DFT results

| Compound | Space group | Case | Method | Strain energy per atom [meV/atom] | Average in-plane stress (tensile positive) [GPa] |
|---|---|---|---|---|---|
| monoclinic GeSi₃O₈ | C2/m | biaxially strained by -1.5% in the (100) plane | rigid-ion Morse (force field) | 7.415 | -9.337 |
| orthorhombic La₄FeCuO₈ | Cmmm | biaxially strained by +1.6% in the (010) plane | PET-OMat-S (machine-learned potential) | 6.578 | 4.402 |